1. gas-phase dissociative electron attachment e⁻ + HNEtMe → CH3NHCHCH3⁻ + H, parent molecule: ethylmethylamine: PBE0-D3(BJ)//ωB97X-D3(BJ) (remark: not checked against measurements) thermochemical threshold energy at 0 K 4.22 eV
2. Si2N2O (space group Cmc21), N on O's site next to N on O's site, charge +2, C1 but nearly Cs symmetry, local vibrational mode: the highest of 2, mainly a stretch of N-N: HSE06 at r²SCAN's lattice (remark: its lab check passed, but had no case like this) harmonic wavenumber 1568 cm-1
3. ZB indium monoarsenide, aluminum incorporated on the indium sublattice, neutral defects at 1e20 cm⁻³: PBEsol (partly with r²SCAN force constants) + T-matrix and Boltzmann transport (remark: the same calculation in r2SCAN missed its lab check; the host's gap nearly or wholly closes in this functional) mean phonon-defect scattering rate (0.5 THz) 0.059 ns⁻¹, mean phonon-defect scattering rate (1 THz) 1.7 ns⁻¹, mean phonon-defect scattering rate (1.5 THz) 21 ns⁻¹, mean phonon-defect scattering rate (2 THz) 48 ns⁻¹
4. amorphous SiO2 surface carrying 4.1 × 10¹⁴ OH/cm², band of the bend of CH bonded to two C and Hf (mixed with the C-C stretch of CH bonded to two C and Hf; the 3rd highest in wavenumber of 6 such; 2 modes per cell) at the reacting site after the step O-H* + O-Hf(C5H5)(NMe2)2* → (O)2Hf(C5H5)(NMe2)* + HNMe2 (earlier: HfCp(NMe2)3 binds at O-H and loses NMe2 as HNMe2), computational cell 1.5 nm² in area: r²SCAN+rVV10 (remark: such values missed their lab check in r2SCAN+rVV10; one small patch, and a learned potential made the glass; the product may have lower forms) harmonic wavenumber of the band's lowest mode 1081 cm-1, harmonic wavenumber of the band's highest mode 1088 cm-1
5. amorphous InGaZnO_x (In/Ga/Zn molar ratio 2/3/1), O atom (bonded to 3 In; 3.38 Å from the defect) at an O vacancy (charge 0; the missing O was bonded to 2 In and 1 Ga; nearest metals In at 2.2 Å, In at 2.3 Å, Ga at 2.9 Å, In at 3.0 Å and Zn at 3.4 Å): r²SCAN (remark: not checked against measurements; a learned potential made the glass; it may ionize in a larger cell; with the core hole its sign may differ) initial-state O 1s binding-energy shift (relative to its element's mean in the defect-free film) -0.15 eV, initial-state O 1s binding-energy shift (relative to the same atom without the defect) -0.07 eV
6. C at a subsurface interstitial site of Mo(110), 1.8 carbon atoms per nm², in the most stable of the sites lying 2.15 to 4.3 Å under the surface: rev-vdW-DF2 largest displacement of a host atom 0.52 Å, strain energy of the host lattice 1.59 eV
7. Si(111) surface with each topmost Si atom bonded to one H atom, etch step (*Si)SiHF2 + H2O(g) → *SiH + SiHF2(OH)(g) (H2O breaking the last Si-Si back bond), simulation box with 1.15 nm² in-plane area: HSE06-D3(BJ)//r²SCAN+rVV10 with a ωB97M-V cluster correction (remark: not checked against measurements) adsorption energy before reaction (negative if bound) -0.20 eV, reaction energy (from the separated reactants to the separated products) -1.01 eV, reaction energy (from the separated reactants to the adsorbed products, before desorption) -1.20 eV, desorption energy of the gaseous product 0.19 eV
8. c-[C(C(CH)(CH2))CH(O)CHC(C)CHCH]* → c-[C(C(C)(CH2))CH(O)CHC(C)CHCH]* + H* on Ru(0001): harmonic transition-state theory on r²SCAN+rVV10//rev-vdW-DF2 (remark: the same calculation in rev-vdW-DF2 missed its lab check on barriers) log10 of the forward rate constant in s⁻¹ (200 °C) 9.5, log10 of the forward rate constant in s⁻¹ (300 °C) 10.1, log10 of the forward rate constant in s⁻¹ (400 °C) 10.5, log10 of the backward rate constant in s⁻¹ (300 °C, per site at unit coverages) 6.6
9. a-In-Ga-O (cation ratio In:Ga = 1:5), Ga atom (bonded to 5 O; to 4 O without the defect; 3.32 Å from the defect) at an O vacancy holding one H (charge +1; as H on metal; the missing O was bonded to 3 Ga; nearest metals Ga at 2.0 Å, Ga at 2.2 Å, Ga at 2.7 Å, Ga at 3.0 Å and Ga at 3.3 Å): r²SCAN (remark: not checked against measurements; a learned potential made the glass; includes a lasting rearrangement of the glass; without the cell's charged background, about 0.2 eV higher per unit of positive charge; with the core hole its sign may differ) initial-state Ga 1s binding-energy shift (relative to its element's mean in the defect-free film) 0.10 eV, initial-state Ga 1s binding-energy shift (relative to the same atom without the defect) 0.17 eV
10. unsupported 6-cation-layer Hf0.5Zr0.5O2 (100) slab cleaved from the antipolar Pbca phase, indexed on a 10.0 × 5.2 × 5.1 Å cell, Hf and Zr in alternate planes, in-plane lattice relaxed, with areas as cut, bare: HSE06 on r²SCAN+rVV10 geometries (remark: this method missed its lab check; the k-mesh can miss a band edge) ionisation energy (from the bulk band edge, mean of both faces) 8.71 eV
11. gas-phase dissociative ionization e⁻ + SnMe3Br → SnMe2Br⁺ + CH3 + 2 e⁻: ωB97M-V//ωB97X-D3(BJ) (remark: not checked against measurements) thermochemical threshold energy at 0 K 9.84 eV
12. short-circuited metal-insulator-metal stack (metal: Nb(110), insulator: wurtzite Al0.67Sc0.33N(0001)), monodomain layer 8 cation planes thick, lower-fraction cation ordered into zigzag chains, abrupt junctions, bcc Nb strained to be commensurate with the layer: r²SCAN+rVV10 (remark: this method missed its lab check; the electrode is strained by up to 5.1%; includes any change in the interface's bonding) change in the electron barrier on polarization switching (pointing away from the electrode minus toward it) -0.11 eV, change in the electron barrier on polarization switching (pointing away from the electrode minus toward it, scaled to a thick film) -0.11 eV, effective screening length -0.005 Å